GaN (gallium mononitride), iron incorporated on the gallium sublattice neighboring boron incorporated on the gallium sublattice (FeGa–BGa), charge +1, spin 3, about C1 symmetry, nucleus: Ga with 4 N at 1.93 to 1.95 Å, 5.5 Å from the atom with the most spin by PBEsol on HSE06 geometries (remark: a state with opposed spins is lower; not HSE06's ground state) => quadrupole coupling eQVzz/h of ⁶⁹Ga 11.2 MHz, net spin on the atom (in its Voronoi cell) -0.001 electrons
bare bixbyite In2O3(111), reaction InCl3* + PMe3(g) → InCl3(PMe3)* at a top In atom (originally bonded to 5 O), 1.78 nm² cell by ωB97M-V//r2SCAN+rVV10 (remark: not checked against measurements; a state may be metastable; the last uptake includes an O atom's return to its site) => reaction energy of the ligand's uptake -1.01 eV
hydroxylated monoclinic-phase HfO2 (-111), OH site density 2.3 per nm² terminal plus 2.3 per nm² bridging, reaction O-H* + O-Sn(NMe2)3* → (O)2Sn(NMe2)2* + HNMe2 (later ligand exchange; following O-H* + Sn(NMe2)4 → O-Sn(NMe2)3* + HNMe2; the grafted Sn is bonded to two O of the surface), 1.31 nm² supercell by rev-vdW-DF2//r2SCAN+rVV10 (remark: not checked against measurements; other bonds change too) => reaction energy (to the separated products) 1.59 eV, desorption energy of the gaseous product 0.98 eV
H-covered Ge(100)-(2×1) at 1 ML (one H per dimer atom), reaction Ge-H* + SiCl4 → Ge-Cl* + SiHCl3 (ligand's swap with surface hydrogen), 1.28 nm² supercell by transition-state theory on r2SCAN+rVV10 (remark: not checked against measurements) => log10 of the rate constant of crossing the barrier in s⁻¹ (from the adsorbed state, 300 °C) -0.9, log10 of the rate constant of crossing the barrier in s⁻¹ (from the adsorbed state, 400 °C) 1.0
gas-phase ligand exchange Cu(P(CH3)3)(acac) + SiH2Cl2 → Cu(P(CH3)3)Cl + SiH2ClOC(CH3)(CHC(CH3)(O)), acac: acetylacetonate by PW6B95-D3(BJ)//ωB97X-D3(BJ) (remark: not checked against measurements) => activation enthalpy at 298 K (from separated reactants, singlet path) -2.7 kJ/mol
Si–O bond cleavage in SiF3-OTi(OH)3 (titanium silicate cluster model) by H3PO4 in aqueous solution, extra explicit waters: 3, etchant: 1 M, mechanism: associative by ωB97M-V/C-PCM//B3LYP-D4 (remark: this method missed its lab check; the vibrations don't confirm a saddle; includes the metal's uptake of water; the metal may hold too few waters; forms with a further bridge, which can be much lower, were left out) => Gibbs energy of the third transition state relative to the separated reactants (Si-O breaks, 25 °C) 31.6 kJ/mol
Zn2SnO4 (P4122) with 12.5% of the Sn sites occupied by Ti (1.5×10²¹ cm⁻³), periodically repeated neutral dopants, lattice constants fixed at the undoped r2SCAN values, no SOC by TASK on r2SCAN geometries (remark: not checked against measurements) => mean energy of the lowest Ti d level in the conduction band (above the valence band edge) 3.86 eV, bottom of the lowest Ti d level in the conduction band (above the valence band edge) 3.67 eV, top of the lowest Ti d level in the conduction band (above the valence band edge) 4.05 eV, filling of the lowest Ti d level in the conduction band 0.0 %, share on Ti of the lowest Ti d level in the conduction band 82 %
W(110), with half a layer of O in threefold hollows (2×1), recoil ejection of W from the surface, kick along the outward normal to the W atom, which has 10 W-W and 2 W-O bonds to the surface and lies 1.14 Å below the highest atom, 1.13 nm² cell at 0 K, one trajectory after a recoil of 14.23 eV by r2SCAN molecular dynamics => force pulling the W back (at 14.84 fs) 5.45 eV/Å, force pulling the W back (at 27.92 fs) 3.11 eV/Å, force pulling the W back (at 44.95 fs) 2.90 eV/Å, force pulling the W back (at 62.92 fs) 3.74 eV/Å, force pulling the W back (at 80.92 fs) 3.89 eV/Å, force pulling the W back (at 104.92 fs) 4.11 eV/Å
rhombohedral bismuth triselenide (R-3m, no. 166), scandium incorporated on the bismuth sublattice (ScBi), using elemental reference phases for the atomic chemical potentials by rev-vdW-DF2 with HSE06 band edges (remark: not checked against measurements) => formation energy with Fermi level in mid gap -3.20 eV, most stable charge with Fermi level in mid gap 0.00 e
reaction Ta(NH3)Cp2* → TaCp2* + NH3* on N-terminated ε-TaN(10-11) by rev-vdW-DF2 (remark: this method missed its lab check) => activation barrier from the adsorbed reactant 0.74 eV
TiAl3 (titanium trialuminide) (I4/mmm, no. 139), D0₂₂-type, [100] shear on (010), only the resolved shear stress nonzero by GGA-PBEsol (remark: the same calculation in r2SCAN missed its lab check) => ideal shear strength (first peak of the true stress) 20.9 GPa
adsorbate-free β-Si3N4(0001), C atom (bonded to 3 C and N; C-C 1.53 Å, C-N 1.56 Å) of intact adsorbed SiH2(NHtBu)2, surface coverage 0.67 nm⁻² by r2SCAN ΔSCF on r2SCAN+rVV10 geometries (remark: not checked against measurements; the surface is metastable, as it has a lower form; partly dissociated, with a bond stretched by over 18%; at best metastable, as a reacted form is lower) => core-level C 1s binding-energy shift (relative to C bonded to N and 3 C in gaseous SiH2(NHtBu)2) 0.72 eV, initial-state part of the C 1s shift (relative to C bonded to N and 3 C in gaseous SiH2(NHtBu)2) 1.81 eV, final-state (screening) part of the C 1s shift (relative to C bonded to N and 3 C in gaseous SiH2(NHtBu)2) -1.09 eV
surface reaction CH3CH(CH3)OH_ads → CH3CH(CH3)O_ads + H_ads on Ru(0001) with 9.8 × 10¹⁴ cm⁻² of preadsorbed CO, supercell area of 1.02 nm² by r2SCAN+rVV10//rev-vdW-DF2 (remark: the same calculation in rev-vdW-DF2 missed its lab check on clean surfaces' barriers; the barrier may be too high, as the path starts above the reactants' lowest state) => activation barrier from the adsorbed reactant 1.03 eV, energy of the transition state less that on the clean surface, both relative to the gas 0.14 eV
reaction Al(MeCp)* → Al* + (MeCp)* on Al-terminated D023-ZrAl3(110) by r2SCAN+rVV10//rev-vdW-DF2 (remark: this method puts whole depositions too far uphill) => reaction energy (each species adsorbed separately) 0.04 eV
rutile germanium oxide (P42/mnm, no. 136), phosphorus in an interstitial position (P_{i}) by DD-RSH-CAM + a hydrogenic model with r2SCAN's band mass (remark: a lower state may be missing; the host's gap may be too wide; this method missed its lab check) => transition level above valence band (+3/+2) 4.99 eV, transition level below conduction band (+3/+2) 0.20 eV, transition level above valence band (+2/+1) 5.11 eV, transition level below conduction band (+2/+1) 0.09 eV, transition level above valence band (+1/0) 5.17 eV, transition level below conduction band (+1/0) 0.02 eV
Sr and Hf co-doped wurtzite AlN (8.33% and 8.33% of cation sites, respectively), no applied stress, one quasirandom Al40Sr4Hf4N48 supercell, single-domain homogeneous reversal by way of the h-BN-type structure by r2SCAN+rVV10 (remark: this method missed its lab check; real films switch at far lower fields) => intrinsic coercive field from the path's steepest slope (forward) 34.8 MV/cm, intrinsic coercive field from the path's steepest slope (backward) 28.4 MV/cm
amorphous 2:3:1 indium-gallium-zinc oxide, Zn atom (neighbours O at 2.01, 2.10, 2.11, 2.14 and 2.19 Å; nearest metal Zn at 3.01 Å), undefected host, quenched structure no. 3 by HSE06 ΔSCF on r2SCAN geometries (remark: not checked against measurements; a learned potential made the glass) => core-level Zn 2p binding-energy shift (relative to its element's mean in the defect-free film) 0.14 eV
amorphous In-Zn oxide (In:Zn = 1:1), In atom (bonded to 6 O; 2.00 Å from the defect) at an O vacancy (charge +2; the missing O was bonded to 3 In and 1 Zn; nearest metals In at 2.0 Å, Zn at 2.2 Å, In at 2.4 Å, In at 2.5 Å and In at 3.5 Å) by LAK on r2SCAN geometries (remark: such values missed their lab check, which had only other elements; a learned potential made the glass) => quadrupole coupling C_Q of ¹¹⁵In 129 MHz
reaction Rh(acac)(cod)(g) + 3/4 (CH3)3CNH2(g) → Rh(s) + 15/4 CH3CHCH2(g) + 2 CH2CO(g) + 3/4 HCN(g), acac: acetylacetonate, cod: 1,5-cyclooctadiene by r2SCAN+rVV10//rev-vdW-DF2 (remark: this method missed its lab check, putting depositions too far uphill) => electronic reaction energy 5.79 eV, reaction free energy with each gas at 1 bar (200 °C) 0.90 eV, reaction free energy with each gas at 1 bar (300 °C) -0.01 eV, reaction free energy with each gas at 1 bar (400 °C) -0.91 eV
diamond cubic Si (Fd-3m), Au on Si's site next to Ge on Si's site, charge +1, spin 1, about Cs symmetry, nucleus: Ge with 3 Si at 2.39 to 2.40 Å and 1 Au at 2.57 Å, part of the defect, 2.57 Å from the atom with the most spin by DD-PBE0 on HSE06 geometries (remark: the ground state is unsure) => net spin on the atom (in its Voronoi cell) 0.036 electrons
amorphous In-Ga-Zn oxide (In:Ga:Zn = 1:2:1), O atom (bonded to 1 In and 2 Ga at 1.84 to 2.18 Å), defect-free, quenched sample 7 by HSE06 on r2SCAN geometries (remark: such values missed their lab check; a learned potential made the glass) => quadrupole coupling C_Q of ¹⁷O 5.01 MHz
Zr–O scission reaction between HF and a water-solvated zirconium silicate cluster (Zr(OSiH3)2(OH)-OSiH3), explicit solvation by 3 further H2O, 1 mol dm⁻³ etchant, mechanism in which the metal first coordinates the new ligand by r2SCAN-D4/SMD//B3LYP-D4 (remark: this method missed its lab check; includes the metal's uptake of water; the metal may hold too few waters; forms with a further bridge, which can be much lower, were left out) => Gibbs energy of the product complex relative to the separated reactants (25 °C) -38.5 kJ/mol
TiSi2O6 with an amorphous structure, one CO2 molecule, at one cell's bottleneck, in a ring of 1 Ti, 7 Si and 8 O atoms, centred 1.98 Å from the nearest atom of the undisturbed glass, closest contact C to O 2.42 Å by r2SCAN+rVV10 (remark: not checked against measurements; a learned potential made the glass; for the intact gas, which may also react with the glass) => barrier to permeation (highest point of the easiest path through the glass, relative to the free gas) 0.96 eV, barrier to diffusion (highest point of the easiest path through the glass, relative to the lowest site) 1.43 eV, zero-point correction to the barrier to permeation 0.05 eV
Si/C co-substituted wurtzite Al0.67Sc0.33N (8.33% of cation sites Si, 8.33% of anion sites C), no applied stress, one quasirandom Al28Sc16Si4C4N44 supercell, single-domain homogeneous reversal by way of the h-BN-type structure by r²SCAN (remark: the same calculation in r2SCAN+rVV10 missed its lab check; real films switch at far lower fields) => intrinsic coercive field from the path's steepest slope (forward) 16.3 MV/cm, intrinsic coercive field from the path's steepest slope (backward) 16.1 MV/cm